First-principles data

PBEsol predicts that trigonal Y3AuZn2 (P-3m1, No. 164) has a density of states N(E) averaged over approximately EF ± 0.2 eV of 0.804 states/eV per atom. PBEsol gives the (100) facet of tetragonal KRh2P2 (I4/mmm, No. 139) (3.9 Å thin film) a density of states N(E) averaged over approximately EF ± 0.2 eV of 0.855 states/eV per atom.